Calculated properties

We ran MACE-MPA-0 (machine-learned potential) on KSi (space group P3m1) (remark: doubtful: it includes the strain energy of another functional's geometry) and found that its ΔH_f is 0.05 eV atom⁻¹.
We ran r2SCAN-L on PtTe5 (space group Cmmm) (at 1.5 GPa) and found that its theoretical band gap is 0.00 eV.
When BiSb3SeTe5 (space group Cm) is calculated with DFT-LDA (remark: doubtful: it includes the strain energy of another functional's geometry), the ΔH_f is -0.14 eV atom⁻¹.
When Ag2CaPbBr6 (space group R3) (on the lattice of Na2CaPbBr6) is calculated with HSE (remark: without LO-TO splitting), the highest-frequency Γ mode without LO–TO splitting is 164 cm⁻¹.
We ran MACE-MPA-0 (machine-learned potential) on Ga3Al2P4N (space group R3m) and found that its softest optical mode frequency at q = 0 (negative if unstable) is 56.24 cm⁻¹.
When CsTlLi2Sn2S4 (space group Cm) is calculated with HSE (remark: doubtful: it relaxed to a cell whose proportions differ from the given one's by over 8%), the theoretical smallest direct gap is 2.034 eV and the directional harmonic mean hole mass ⟨1/m_h*⟩⁻¹ is 1.263 m_0.
We ran HSE on Lu2CrO6 (space group I-42m) (remark: without LO-TO splitting) and found that its highest-frequency Γ mode without LO–TO splitting is 1005 cm⁻¹.
We ran r²SCAN on ottemannite (Sn2S3) (+1.5% uniaxial strain along [010], other dimensions held) and found that its softest optical mode frequency at q = 0 (negative if unstable) is 26.09 cm⁻¹.
When Sc3As2S (space group Immm) (-1% biaxial strain in the (100) plane) is calculated with HSE (remark: without LO-TO splitting), the highest-frequency Γ mode without LO–TO splitting is 296 cm⁻¹.
When SrNi3ZnAl (space group P2/m) is calculated with HSE12s+SOC, the theoretical band gap is 0.00 eV.
When NaLaSeS (space group C2/m) is calculated with r2SCAN+D3(BJ)-ATM, the average ε_∞ is 5.049 and the directionally averaged long-wavelength refractive index is 2.247.
When FeGa2Te4 (space group P-42m) (-1.2% uniaxial strain along [001]) is calculated with r²SCAN (remark: not the ground state), the unit-cell parameter a is 5.937 Å, the unit-cell parameter c is 6.075 Å, the crystallographic density D_x is 5.473 g/cm³, the average distance from each atom to its closest neighbor is 2.632 Å, the shortest bond length from Ga to its first coordination sphere is 2.647 Å and the maximum first-shell Ga–neighbour separation r_max is 2.647 Å.